Simulation summary

KAg2AlF6 [R-3], Ca substituting for K, 1 in 4 by BEEF-vdW (remark: doubtful) → total magnetic moment per cell 0.405 μB, maximum atom-resolved spin moment 0.016 μB
Si2GeO6 [C2] by rigid-ion Morse (force field) → formation energy referenced to the P3221 phases of SiO2 and GeO2 7.776 meV/atom
K4IBrCl2F4 [Amm2] by hybrid DFT (HSE06) → cell volume per atom 25.3 Å^3/atom
Pt2Ni5Ga2 [C2/m], (001) surface plane, slab thickness = 11.0 Å by DFT (PBEsol) → γ_surf 1.83 J m⁻²
Zr2PdGa [P4/mmm], Al at the Ga position, 25% Al doping by DFT (r2SCAN) → D(E) averaged from about 0.4 eV below to about 0.4 eV above EF 0.733 states/eV per atom
Sr2Rh5Zn5 [Pmmm], neutral Zn vacancy (next to 4 Rh and 4 Zn), 24-atom cell, from the pure elements by SOGGA (remark: doubtful: it includes the strain energy of another functional's geometry) → formation energy E_f 2.04 eV
gold (Au) by DFT (PBEsol) (remark: doubtful) → D(E) averaged from about 0.4 eV below to about 0.4 eV above EF 0.354 states/eV per atom
CoPdNi3 [Cm], (010) surface plane, slab thickness = 6.4 Å by hybrid DFT (HSE06) (remark: doubtful: the cells may be in different spin or electronic states, so their differences needn't come from the stated change) → D(E) averaged from about 0.2 eV below to about 0.2 eV above EF 0.265 states/eV per atom, spin polarisation near the Fermi level -6.75 %, maximum atom-resolved spin moment 2.436 μB
Y3CuGa2Al3 [P-62m], (10-10) surface plane, slab thickness = 17.9 Å by DFT (r2SCAN) → average nearest-neighbor distance ⟨dNN⟩ 2.741 angstrom, film thickness t from the outermost nuclear positions 16.81 angstrom, smallest interatomic separation 2.642 angstrom
Sr3PdSn3Bi2 [P-62m], (10-10) surface plane, slab thickness = 7.1 Å by WC (remark: doubtful: it includes the strain energy of another functional's geometry) → γ_surf 0.51 J m⁻²
Mg3RuRh2Sn3 [P-62m], neutral Mg self-interstitial, calculated in a cell of 27 atoms by r2SCAN+SOC → D(E) averaged from about 0.4 eV below to about 0.4 eV above EF 0.407 states/eV per atom
TiMo2Al2 [P4/mbm], neutral vacant Ti site, calculated in a cell of 30 atoms by DFT (r2SCAN) → mean radial shift ⟨Δr⟩ of the defect's first neighbours (negative if inward) -0.241 angstrom, maximum host-atom displacement 0.248 angstrom
Ta2GaC MAX phase [P6_3/mmc], Lu at the Ta position, 1-in-16 replacement by DFT (PBEsol) → substitution energy E_sub -0.07 eV
calcium metavanadate (CaV2O6) [C2/c], (110) surface plane, slab thickness = 14.0 Å by hybrid DFT (HSE06) → γ_surf 0.38 J m⁻²
In2AlPAs2 [I-4m2], neutral As antisite on the P site, 30-atom cell, chemical potentials of the pure elements by BEEF-vdW (remark: doubtful: it includes the strain energy of another functional's geometry) → formation energy E_f 0.14 eV
Mg3SSe2 [Cc], (010) surface plane, slab thickness = 12.4 Å by N12-SX → ionization potential (IP) 6.66 eV